Calculations on FeTiO3 [Cc] with a study of an altermagnet's splitting in HSE06 (with r2SCAN+U's k-mesh correction) (remark: from a coarse k-mesh) yield a mean altermagnetic splitting in HSE06 of 0.024 eV.

With a study of an altermagnet's splitting in HSE06 (with r2SCAN+U+rVV10's k-mesh correction), we obtain for FeBr<sub>3</sub> [No. 167] (remark: from a coarse k-mesh) a mean altermagnetic splitting in HSE06 of 0.037 eV.

With DFT-HSE06, we obtain for AlV<sub>2</sub>O<sub>4</sub> [No. 119] a mean altermagnetic splitting in HSE06 of 0.147 eV.

Calculations on TbCrO<sub>3</sub> [No. 62] with DFT-HSE06 yield a mean altermagnetic splitting in HSE06 of 0.023 eV.

With DFT-HSE06, we obtain for langbeinite-type Cs<sub>2</sub>Ni<sub>2</sub>Mo<sub>3</sub>O<sub>12</sub> a mean altermagnetic splitting in HSE06 of 0.005 eV.

Calculations on CuFeO(AsO<sub>4</sub>) [No. 15] with DFT-HSE06 yield a mean altermagnetic splitting in HSE06 of 0.085 eV.

Calculations on V<sub>2</sub>O<sub>3</sub> [No. 33] with a test of r2SCAN+U's magnetic order (no splitting calculated) (remark: not an altermagnet) yield a mean altermagnetic splitting in HSE06 of 0.000 eV.

Calculations on Mn<sub>2</sub>O(PO<sub>4</sub>) [No. 14] with a test of r2SCAN+U's magnetic order (no splitting calculated) yield a mean altermagnetic splitting in HSE06 of 0.000 eV.

With DFT-HSE06, we obtain for BiNiO<sub>2</sub>F [No. 9] a mean altermagnetic splitting in HSE06 of 0.059 eV.

Calculations on AgMo2O2(PO4)(P2O7) [P21/c] with a test of r2SCAN+U's magnetic order (no splitting calculated) (remark: not an altermagnet, but too close in energy to one to be ranked) yield a mean altermagnetic splitting in HSE06 of 0.000 eV.

With a test of r2SCAN+U's magnetic order (no splitting calculated), we obtain for AlVO<sub>3</sub> [No. 161] (remark: not an altermagnet) a mean altermagnetic splitting in HSE06 of 0.000 eV.

Calculations on Co2Fe6VO8(PO4)3 [C2] with DFT-HSE06 yield a mean altermagnetic splitting in HSE06 of 0.261 eV.